When a fluorine interstitial neighboring a hydrogen interstitial in c-In<sub>2</sub>O<sub>3</sub> (in its lowest form at each charge) is calculated with HSE06 (remark: not checked against measurements), the lowest principal value of the elastic dipole (positive if it expands the crystal) (charge 0) is 6.1 eV, the middle principal value of the elastic dipole (positive if it expands the crystal) (charge 0) is 11.5 eV and the highest principal value of the elastic dipole (positive if it expands the crystal) (charge 0) is 14.6 eV.

When a boron interstitial in Os-Al compound OsAl in Pm-3m (most stable site, B next to 2 Al and 4 Os) is calculated with r2SCAN, the vibrational energy ħω of B in the fixed host (lowest of three modes) is 80 meV, the vibrational energy ħω of B in the fixed host (middle of three modes) is 80 meV and the vibrational energy ħω of B in the fixed host (highest of three modes) is 114 meV.